Computed values

[r2SCAN] Pt in bcc Mo at the Σ = 3 symmetric tilt boundary, GB plane (112), rotation axis [1-10], most stable solute configuration, Γ = 1/0.73 atoms/nm²: shortest Pt–Mo interatomic distance involving the solute = 2.70 Å, net atomic charge of the Pt solute (Bader) = -1.35 e, V_Voronoi of the Pt solute = 16.1 Å^3